| formula | space group | method | average electron effective mass [mₑ] |
|---|---|---|---|
| Ga2Ge2MgO8 | P2_1/c, monoclinic | DFT-r2SCAN | 0.36 |
| TlSeH | P21/m | DFT-r2SCAN | 0.38 |
| β-BrHfN | - | DFT-r2SCAN | 0.89 |
| GaCr3S6 | R3 | DFT-r2SCAN | 1.26 |
| IPZr | Pmmn, orthorhombic | r2SCAN+D4 | 0.76 |
| Ga2AsSeI | Pmn21 | DFT-r2SCAN | 0.18 |
| N21Si17 | C2/m, monoclinic | DFT-r2SCAN | 1.02 |
| BrCl2CsHg | P3_221, trigonal | r2SCAN+rVV10 | 0.55 |